Task: estimate the DFT-LDA result for TiTaNbC3 [No. 107].
Answer: calculated E_g 0.0 eV

Task: estimate the GGA-PBE result for the (110) facet of Mg4ZnO5 [No. 12] (d_slab = 5.6 Å) (remark: doubtful: it includes the strain energy of another functional's geometry).
Answer: specific surface energy 2.3 J/m^2

Task: estimate the PET-OMat-S (machine-learned potential) result for Ge2BiSb3Te8 [Cm].
Answer: ΔE_f -0.1 eV atom⁻¹

Q: What does GGA-PBEsol give for a neutral Mn vacancy in Mg3MnO4 [Pm-3m] (32-atom cell)?
A: The average outward relaxation of the first-neighbor shell around the defect is 0.196 Å and the greatest distance moved by any host atom is 0.211 Å.